{"formula": "*MoO₂I₂ → *MoOI₂ + *O on Mo(110) predosed with zinc to 14.3 atoms nm⁻²", "case": "1.12 nm² cell", "xc": "harmonic transition-state theory on RPBE//rev-vdW-DF2", "remark": "DFT didn't follow the whole path; may be too fast, as any rise to the separated fragments isn't counted", "reactive sticking coefficient at 300 °C (log10)": -15.4}
{"formula": "the reaction Si3H8* → SiH3SiH2* + SiH3* on Ru/Si-terminated CsCl-type RuSi(110) precovered with 2.1 tmm per nm²", "case": "0.97 nm² cell, tmm: trimethylenemethane", "xc": "harmonic transition-state theory on optB88-vdW//rev-vdW-DF2", "remark": "the same calculation in rev-vdW-DF2 missed its lab check on clean surfaces' barriers; the barrier may be far too high, as the path may not begin at the reactant's lowest pose; the layer rearranges into a higher form than its reference, and a lower one may exist", "log10 of the reactive sticking probability at 300 °C, assuming no blocking by the layer": 0.0}
{"formula": "elementary step AlI₃* → AlI₂* + I* on Al₃Sc(111) (Al/Sc termination, Cl precoverage 8.6 nm⁻²)", "case": "1.16 nm² cell", "xc": "harmonic transition-state theory on rev-vdW-DF2", "remark": "this method missed its lab check on clean surfaces' barriers; the saddle has no imaginary mode on a rigid slab; any barrier to entering the layer is left out; may be too fast, as any rise to the separated fragments isn't counted", "log10 of the reactive sticking probability at 300 °C, assuming no blocking by the layer": -7.2}
{"formula": "surface reaction HCOOH_ads → HCOO_ads + H_ads on Ir(111) with 3.9 × 10¹⁴ cm⁻² of preadsorbed CO", "case": "1.03 nm² cell", "xc": "harmonic transition-state theory on RPBE//rev-vdW-DF2", "remark": "any barrier to entering the layer is left out", "log10 of the reactive sticking probability at 300 °C, assuming no blocking by the layer": -9.5}
{"formula": "reaction Ru(EtCp)2* → Ru(cyclo[C(CH2CH3)CCHCHCH])(EtCp)* + H* on Ru(10-15) precovered with 11.8 H per nm²", "case": "1.69 nm² cell", "xc": "harmonic transition-state theory on rev-vdW-DF2", "remark": "this method missed its lab check on clean surfaces' barriers; may be too fast, as any rise to the separated fragments isn't counted", "log10 of the reactive sticking probability at 300 °C, assuming no blocking by the layer": 0.0}
{"formula": "reaction SiH₂I₂* → SiH₂I* + I* on Si-terminated Mo₃Si(110) precovered with 3.0 CO per nm²", "case": "1.35 nm² cell", "xc": "harmonic transition-state theory on rev-vdW-DF2", "remark": "this method missed its lab check on clean surfaces' barriers", "log10 of the reactive sticking probability at 300 °C, assuming no blocking by the layer": 0.0}
{"formula": "H loss from Ni(CH₂CHCH₂)₂* to give Ni(CH₂CHCH₂)(CH₂CCH₂)* and H* on the Si-terminated (111) facet of NiSi₂ already carrying 15.6 Ni adatoms per nm²", "case": "1.15 nm² cell", "xc": "harmonic transition-state theory on rev-vdW-DF2", "remark": "this method missed its lab check on clean surfaces' barriers; may be too fast, as any rise to the separated fragments isn't counted", "reactive sticking coefficient at 300 °C (log10)": 0.0}
{"formula": "the reaction AlI3* → AlI2* + I* on Al/Ni-terminated NiAl(110) precovered with 1.2 iPr-amd per nm²", "case": "1.64 nm² cell, iPr-amd: N,N'-diisopropylacetamidinate", "xc": "harmonic transition-state theory on optB88-vdW//rev-vdW-DF2", "remark": "the same calculation in rev-vdW-DF2 missed its lab check on clean surfaces' barriers; no saddle was found on the path; may be too fast, as any rise to the separated fragments isn't counted", "log10 of the reactive sticking probability at 300 °C, assuming no blocking by the layer": 0.0}